DFT results

1. Zr6In2C5 (space group R-3m): r2SCAN formation enthalpy -0.86 eV per atom
2. TiSnO₃ (space group P4₂/n): r2SCAN+U formation enthalpy -2.52 eV per atom